Computed values

HSE06 gives Sr₃AsP₂ in P6̄2m a calculated least direct gap of 1.77 eV, a calculated band gap with spin-orbit coupling of 1.01 eV, a density of 3.78 g/cm³ and an energy above competing phases of 10 meV/atom.